La2PtAl (space group R3m, rhombohedral), Ga_Al, 1 in 8 by r²SCAN => length of lattice vector a 4.576 angstrom, length of lattice vector c 16.90 angstrom, doped-site bond distance d_avg, averaged over the 3 nearest neighbours 2.716 angstrom, change in average atomic volume 0.244 %
BaIrCu (space group C2/m, monoclinic) by r²SCAN => formation energy -0.12 eV atom⁻¹
In2Al4AsSb5 (space group P1, triclinic) by HSE => computed width of the largest electronic gap close to EF 0.979 eV, computed highest occupied to lowest unoccupied eigenvalue gap 0.979 eV
ZnCrNiO4 (space group Imma, orthorhombic), F_O (next to 1 Cr, 2 Ni and 1 Zn), 1 in 16 by r²SCAN => density of states within about 0.4 eV of the Fermi energy 0.331 states/eV per atom, spin polarization ratio near the Fermi energy 99.57 %, total spin moment ms of the cell 17 Bohr magnetons, largest local spin magnetic moment μ_spin 2.430 Bohr magnetons
FeCu4Se4 (space group I-42m) by MACE-MPA-0 (machine-learned potential) => mean atomic volume 19.8 Å3/atom
Sc2GeO5 (space group C2/c, monoclinic), neutral V_Sc (site 3 of 3), 48-atom cell, from the pure elements by r2SCAN+rVV10 => ΔEf 15.76 eV
MgZn7S5Se3 (space group Cm, monoclinic), Br_S (site 3 of 5), 1 in 10 by r2SCAN-L (remark: doubtful: it includes the strain energy of another functional's geometry) => ΔE_sub 2.00 eV
Sr2ZnPAs (space group Cmc21), (110) surface, 8.2 Å film by HISS => computed E_gap 1.80 eV
Ir4Cu3O12 (space group Im-3, cubic), Au_Cu, 1 in 6 by optB88-vdW (remark: doubtful: it includes the strain energy of another functional's geometry) => ΔE_sub 1.63 eV
W2HfTiSi2Ge6 (space group C2, monoclinic) by mBEEF => reflectance R at λ = 589 nm 53.19 %, refractive index at 589 nm 4.416, k (589 nm) 2.899, refractive index at 193 nm 1.719, k (193 nm) 3.453
CoAlCl6, Rh_Co in a sheet, 1 in 4 by SCAN+rVV10 (remark: doubtful: it includes the strain energy of another functional's geometry) => ΔE_sub 0.20 eV
Cu2AsSe2S (space group Cmc2_1, orthorhombic), (010) face, 3.7 Å film by PET-OMat-S (machine-learned potential) => surface energy per unit area 0.11 J m-2
TaIr (space group Pmma, orthorhombic), Ca_Ta (site 1 of 2), 1 in 12 by GGA-PBEsol => density of states within about 0.4 eV of the Fermi energy 0.774 states/eV per atom
Zr2Ru3NiSi2Ge (space group Amm2, orthorhombic) by LAK (remark: doubtful: it includes the strain energy of another functional's geometry) => formation energy -0.61 eV atom⁻¹
Cs2Hg3Se4 (space group C2/m), neutral Cs interstitial, 36-atom cell by mTASK => total spin moment ms of the cell 0.994 Bohr magnetons, largest local spin magnetic moment μ_spin 0.237 Bohr magnetons
SrInAlGe2 (space group P3m1), (11-20) surface, 8.7 Å film by GGA-PBEsol => electron affinity (EA) 3.58 eV
Si5C (space group P2/m), neutral C vacancy, 48-atom cell by GFN1-xTB (tight binding) => density of states within about 0.4 eV of the Fermi energy 0.242 states/eV per atom
Pb2Si3Ge5 (space group Imm2, orthorhombic) by r²SCAN => mean atomic volume 24.9 Å3/atom
M-type gadolinium tantalate, Bi_Gd, 1 in 4 by DD-r2SCANH => computed width of the largest electronic gap close to EF 5.446 eV, computed highest occupied to lowest unoccupied eigenvalue gap 5.446 eV, total spin moment ms of the cell 21 Bohr magnetons, largest local spin magnetic moment μ_spin 6.956 Bohr magnetons
ScFeIrRh (space group F-43m, cubic), (110) face, 8.7 Å film by BLYP => density of states within about 0.2 eV of the Fermi energy 0.655 states/eV per atom, spin polarization ratio near the Fermi energy -13.71 %, largest local spin magnetic moment μ_spin 3.068 Bohr magnetons
Eu2Ir3Pt (space group R-3m) by r²SCAN => mean atomic volume 18.6 Å3/atom
HfRh2Zn (space group Fm-3m), neutral Zn vacancy, 32-atom cell by GGA-PBEsol => density of states within about 0.4 eV of the Fermi energy 0.243 states/eV per atom
RuRh (space group P-3m1, trigonal), (10-11) face, 9.0 Å film by r2SCAN+SOC => density of states within about 0.2 eV of the Fermi energy 1.320 states/eV per atom
BaSr2O3 (space group Immm, orthorhombic) by r2SCAN+D4 => computed E_gap 2.92 eV